First-principles data

* Ga<sub>4</sub>GeP<sub>2</sub>Se (space group I-42m): SevenNet-0 (machine-learned potential) atomic volume 22 Å3/atom
* MoSSe (space group Pnma): LDA atomic volume 17 Å3/atom
* Al<sub>2</sub>As<sub>3</sub>B (space group I-4m2), at 2 GPa: r2SCAN atomic volume 19 Å3/atom
* titanium gallium nitride (TiGa<sub>3</sub>N<sub>4</sub>) (space group Pm-3m): PET-OMAD-S (machine-learned potential) atomic volume 10 Å3/atom